Relaxed structures from a DFT study of interstitial Ru in ScAl7N8 (Cm)

They can include metastable forms and reference structures, such as a clean host or a free molecule. Learned potentials proposed many of the starting structures, and made any amorphous part.

A periodic cell (Al28N32RuSc4, atomic moments summing to 1.8 μB), relaxed in r2SCAN with forces of up to 0.32 eV/Å left:
65
Lattice="-5.0116 6.3218 5.4805 5.0116 6.3218 -5.4805 -5.0257 6.3218 -5.484" pbc="T T T"
Al 0.051 10.989 -8.128
N -0.627 9.417 -7.373
Al -2.511 9.462 -7.322
Al -2.455 12.617 -7.338
N -0.55 12.598 -7.311
Al -2.546 15.761 -7.349
N -2.929 6.33 -5.474
Sc 0.041 9.359 -5.457
N 2.135 9.409 -5.478
Al -5.006 9.511 -5.503
N -3.105 9.541 -5.514
Sc -4.999 12.611 -5.483
N -2.932 12.635 -5.513
Al -4.965 15.727 -5.459
N -3.052 15.745 -5.506
N 2.725 6.279 -5.439
Al -1.022 6.457 -5.336
Al -2.435 11.068 -4.601
N -0.556 11.097 -4.563
Al -2.434 14.194 -4.589
Al 2.709 7.897 -4.521
N -5.405 8.026 -4.465
N -5.62 10.956 -4.512
N -5.585 14.262 -4.488
Al -2.782 8.035 -4.439
N -0.9 7.96 -4.35
N -5.404 17.184 -4.424
Al 0.029 4.757 -2.76
N 1.919 7.852 -2.782
Al -5.022 10.97 -2.759
N -3.022 11.039 -2.78
Al 0.044 11.018 -2.799
N -3.031 14.233 -2.775
N 1.956 4.726 -2.748
Al -5.002 7.881 -2.664
Al -0.005 7.872 -2.735
Al -4.974 14.185 -2.72
N -3.084 4.7 -2.641
N -3.135 7.918 -2.599
N -0.442 12.635 -2.06
N -5.704 9.424 -1.952
Al -2.295 12.687 -1.951
N -0.512 3.145 -1.856
N -0.614 6.307 -1.933
Al -7.64 12.616 -1.939
N -5.745 12.619 -1.905
Al -2.411 3.126 -1.827
Al -2.497 6.308 -1.815
Al -2.408 9.488 -1.8
N -0.5 9.475 -1.806
Ru -4.127 11.925 -0.648
Al -4.973 6.299 0.01
N -3.025 6.291 0.025
Sc -5.002 9.545 -0.032
N -2.864 9.472 0.027
Sc -0.125 12.598 -0.012
Al -2.46 4.691 0.921
N -5.573 7.812 0.929
Al -2.435 7.884 0.932
Al -7.672 10.963 1.002
Al -2.257 10.966 1.014
N -5.784 11.139 1.043
N -3.092 4.682 2.708
Al -4.942 7.917 2.671
N -3.069 7.912 2.714

A periodic cell (Al28N32RuSc4, charge -4), relaxed in r2SCAN with forces of up to 0.36 eV/Å left:
65
Lattice="-5.0116 6.3218 5.4805 5.0116 6.3218 -5.4805 -5.0257 6.3218 -5.484" pbc="T T T"
Al 0.026 11.07 -8.335
N -0.534 9.474 -7.598
Al -2.42 9.464 -7.466
Al 2.458 9.441 -7.387
Al -2.428 12.612 -7.306
N -0.531 12.605 -7.331
Al -2.512 15.781 -7.262
Ru -4.283 9.204 -6.058
Sc -4.887 6.701 -5.548
N 2.058 9.43 -5.489
N -2.277 9.463 -5.45
Sc -0.215 9.484 -5.515
N -2.832 12.599 -5.495
Al -4.945 15.792 -5.474
Sc -5.065 12.32 -5.415
N -3.002 15.752 -5.417
Al -2.987 10.951 -4.565
N -5.521 14.236 -4.615
N -5.517 17.381 -4.64
Al -2.345 7.849 -4.546
Al 2.208 7.769 -4.458
Al -2.448 14.141 -4.536
N -0.389 7.725 -4.421
N -0.041 11.183 -4.44
N -5.998 7.891 -4.244
N -3.111 4.727 -2.775
N 2.03 4.789 -2.848
N -3.074 7.882 -2.767
Al -4.996 11.059 -2.841
Al -4.99 14.179 -2.824
N -3.117 14.163 -2.762
Al 0.078 4.689 -2.728
Al -5.008 7.906 -2.723
Al 0.008 7.813 -2.62
N 1.862 7.863 -2.586
N -2.993 11 -2.646
Al -0.058 11.055 -2.599
N -0.732 3.131 -2.123
N -0.645 6.227 -1.923
Al -2.517 6.277 -1.873
N -5.613 9.488 -1.918
N -0.676 12.646 -1.924
Al -2.438 9.433 -1.822
N -0.566 9.408 -1.801
Al -7.401 12.59 -1.843
N -5.501 12.639 -1.818
Al -2.514 12.623 -1.839
N -3.138 6.431 -0.13
Al -5.042 6.353 -0.023
Sc -4.968 9.444 0.026
N -2.895 9.466 -0.001
N -7.79 12.607 0.016
Al -5.014 12.573 0.005
N -3.111 12.573 -0.037
Al -1.1 3.305 0.548
Al -2.372 7.848 0.828
Al -2.366 11.075 0.841
Al -7.449 11.036 0.935
N -5.589 7.788 0.99
N -5.573 11.103 0.978
Al -3.101 4.891 1.077
N -1.294 4.929 1.319
N -2.932 7.777 2.603
Al -4.91 7.866 2.785
N -3.225 4.708 3.043

A periodic cell (Al28N32RuSc4, charge -1, atomic moments summing to 0.9 μB), relaxed in r2SCAN with forces of up to 0.21 eV/Å left:
65
Lattice="-5.0116 6.3218 5.4805 5.0116 6.3218 -5.4805 -5.0257 6.3218 -5.484" pbc="T T T"
Al 0.031 10.982 -8.141
N -0.629 9.407 -7.371
Al -2.456 12.605 -7.353
Al -2.518 9.441 -7.335
N -0.558 12.594 -7.321
Al -2.532 15.777 -7.331
N -3.133 9.541 -5.556
N -2.963 6.338 -5.477
Sc 0.071 9.295 -5.461
N 2.178 9.427 -5.479
Sc -4.976 12.597 -5.478
N -2.907 12.625 -5.523
Al -4.996 15.711 -5.457
N -3.085 15.737 -5.511
N 2.776 6.318 -5.434
Al -1.083 6.516 -5.272
Al -2.404 11.028 -4.641
N -0.522 11.075 -4.605
Al -2.414 14.203 -4.612
Al 2.73 7.921 -4.514
N -5.365 8.041 -4.454
N -5.597 10.974 -4.458
N -5.573 14.231 -4.473
Al -2.886 8.056 -4.429
N -5.432 17.181 -4.437
N -1.006 8.037 -4.295
N -2.978 10.955 -2.852
N 1.957 4.705 -2.753
Al 0.026 4.762 -2.792
N 1.936 7.866 -2.777
Al 0.033 11.01 -2.817
N -3.028 14.223 -2.805
Al -0.005 7.872 -2.74
Al -4.948 11.031 -2.662
Al -4.968 14.161 -2.7
N -3.1 4.685 -2.649
Al -5.015 7.897 -2.635
N -3.162 7.884 -2.579
N -0.496 12.62 -2.088
Al -2.377 12.606 -2.003
N -0.518 3.147 -1.872
N -0.607 6.301 -1.936
N -5.682 9.456 -1.916
Al -7.618 12.604 -1.935
N -5.742 12.621 -1.866
Al -2.411 3.11 -1.842
Al -2.498 6.288 -1.82
Al -2.385 9.447 -1.831
N -0.485 9.466 -1.81
Ru -4.095 12.183 -0.384
Al 0.002 3.217 -0.019
Al -4.963 6.301 -0.004
N -3.015 6.268 0.02
N -2.791 9.396 -0.003
Sc -4.9 9.633 -0.031
Sc -0.141 12.595 -0.036
Al -2.439 4.696 0.938
N -5.548 7.847 0.889
Al -2.421 7.844 0.927
Al -2.314 10.946 0.965
Al -7.701 10.952 0.985
N -5.834 11.152 1.024
N -3.101 4.682 2.713
Al -4.962 7.902 2.654
N -3.08 7.888 2.705
